We ran r2SCAN+rVV10 on Hf(CN2)2 (Pbcn) and found that its maximum M2 (longitudinal acoustic mode) is 18.93 10⁻¹⁵ s³/kg and its maximum Brillouin figure of merit n⁷p²/(ρv) is 487.5 10⁻⁹ m² s/kg.
When BiScS3 (No. 11) (temperature: 300, mass of: Bi, mass: 121.8) is calculated with Boltzmann equation in r2SCAN+D4, with Bi's mass set to 121.8, the off-diagonal share of the phonon thermal conductivity at 300 K from r2SCAN Boltzmann transport with one atomic species assigned a different mass is 3.08 %, the four-phonon scattering fraction for heat-carrying modes at 300 K from the Boltzmann transport equation with r2SCAN and an altered atomic mass for one element is 4.1 %, the κ-weighted median phonon MFP at 300 K with mass substitution on one element (Boltzmann transport, r2SCAN meta-GGA) is 84.0 nm, the BTE-calculated LTC along the a axis at 300 K using r2SCAN with one element assigned a different mass is 6.19 W/m·K, the b-direction κph at 300 K from the Peierls–Boltzmann equation at the r²SCAN level, with one element assigned a different atomic mass is 7.29 W/m·K and the κph ∥ c (300 K, phonon BTE, DFT-r2SCAN, modified mass for one element) is 1.36 W/m·K.